Al₂O₃ film on the As-terminated In₀.₅Ga₀.₅As(001) substrate, As dangling bond (backed by one As, one Ga and one In) with S in place of the As (charge -2; 1.0 Å into the In0.5Ga0.5As from the interface; nearest its centre are S at 0.0 Å, Ga at 2.3 Å and In at 2.5 Å) in a stack; PBEsol on HSE06 geometries (remark: atoms' shifts narrowly missed their lab check; one small model of the interface; the alloy is an ordered stand-in; includes a wider rearrangement of the stack); defect-induced chemical shift of the arsenic 3d binding energy (initial state, one atom, lower-valued of 2 environments at 3.9 Å from the defect centre) -0.46 eV; defect-induced As 3d XPS binding energy shift in the initial-state approximation for the one atom of the higher-valued of 2 types located 3.9 Å from the center of the defect -0.27 eV; defect-induced initial-state O 1s core-level shift for one atom 4.0 Å from the defect center -0.42 eV; defect-induced initial-state Al 2p core-level shift for one atom 4.1 Å from the defect center -0.50 eV; defect-induced initial-state As 3d core-level shift for one atom 4.1 Å from the defect center -0.41 eV; defect-induced initial-state As 3d core-level shift for one atom 4.2 Å from the defect center -1.04 eV